First-principles data

PBEsol predicts that tetragonal AuPtTiZn (I-4m2, No. 119) has a density of states within about 0.2 eV of the Fermi level of 0.712 states/eV per atom, a mean Fermi velocity of 4.108 10⁵ m/s, a shear modulus (Hill average) of 23.76 GPa, a Young's modulus (Hill average) of 68.29 GPa, a Drude plasma energy (mean over directions) of 4.746 eV and a resistivity times mean free path, ρλ (mean over directions) of 9.814 10⁻¹⁶ Ω m².
LDA gives La3Al4Ge2 (P-62m) a density of states within about 0.2 eV of the Fermi level of 0.384 states/eV per atom.
LDA predicts that rhombohedral Co3Si4W (R3, No. 146) has a density of states within about 0.2 eV of the Fermi level of 0.725 states/eV per atom.
HSE06 gives HfZrAg2 (P4mm) a density of states within about 0.2 eV of the Fermi level of 0.461 states/eV per atom and a mean Fermi velocity of 5.124 10⁵ m/s.
LDA gives cubic CuInPtTi (F-43m, No. 216) (on the lattice of TiNiCuIn) a density of states within about 0.2 eV of the Fermi level of 0.359 states/eV per atom and a mean Fermi velocity of 2.856 10⁵ m/s.
AM05 predicts that Pb2SiGe3 (Cm) has a density of states within about 0.2 eV of the Fermi level of 0.116 states/eV per atom.
WC predicts that ScAg2Ga2 (I4/mmm) (on the lattice of YAg2Ga2) has a density of states within about 0.2 eV of the Fermi level of 0.593 states/eV per atom.
PBEsol predicts that HfCuZn6 (P4/mmm) has a density of states within about 0.2 eV of the Fermi level of 0.278 states/eV per atom, a shear modulus (Hill average) of 48.34 GPa, a Young's modulus (Hill average) of 127.1 GPa, an elastic constant C11 of 198.2 GPa, an elastic constant C12 of 52.47 GPa and an elastic constant C13 of 94.95 GPa.